Calculated properties

With LC-ωPBE-D3(BJ)/SMD//B3LYP-D4, we obtain for the reaction SiH$_2$(SiH$_3$)-SiH$_3$ + OH⁻ (Si-Si cleavage, aqueous, Si cluster model) (4 added explicit waters, c(etchant) = 1 mol/L, along the associative path) (remark: this method missed its lab check) an effective activation Gibbs energy at 25 °C (maximum rise above the lowest preceding minimum, reactants included) of 69.8 kJ/mol and a log10(k$_{Eyring}$/s⁻¹) per bond at 25 °C with 1 mol/L etchant of 0.6.
With binary-encounter-Bethe (BEB) theory on G0W0 levels//ωB97X-D3(BJ), we obtain for gaseous SbHMe2 (name: hydridodimethylantimony) (remark: not checked against measurements) an electron ionization (EI) cross-section peak energy of 62 eV.
Calculations on Ti on Al's site in a stack of amorphous Al2O3 between Ru(0001) electrodes (2.3 Å from the electrode's outer plane at interface 1, at a site bonded to 3 O + 2 Ru, 10.5×10¹³ per cm²) with GGA-PBEsol (remark: one site in one model) yield a defect-induced gain in Bader electrons of the electrode of 0.09 and a q$_B$(Ti), the net Bader charge of 1.78 e.
Calculations on N on C's site next to interstitial N in 4H-SiC (P63mc) (on the quasi-cubic site of C, net spin 1 μB at charge +1 and 0 μB at charge 0, in a metastable form at charge 0) with r2SCAN + one-dimensional multiphonon theory with HSE06 coupling (remark: it has rearranged away from the named sites; the carrier changes its orbital on the way; from an extrapolated curve; such values missed their lab check badly, and real capture can be far faster) yield a hole-capture cross section of the 0 charge state at room temperature, direct multiphonon process of 4.5e-15 cm².